{"compound": "Sr2CuO2I2", "space_group": "P4/mnc", "method": "r2SCAN+U+rVV10", "calculated least direct gap [eV]": 1.09}
{"compound": "Bi8Mo7Se14S12", "space_group": "P3", "method": "r2SCAN+rVV10", "calculated least direct gap [eV]": 0.50}
{"compound": "BiCoO3", "space_group": "R-3", "method": "r2SCAN+U", "calculated least direct gap [eV]": 2.40}
{"compound": "La3Si6N11", "space_group": "P4bm", "method": "hybrid DFT (HSE06)", "calculated least direct gap [eV]": 4.35, "calculated band gap with spin-orbit coupling [eV]": 4.35, "density [g/cm³]": 4.89, "energy above competing phases [meV/atom]": -35}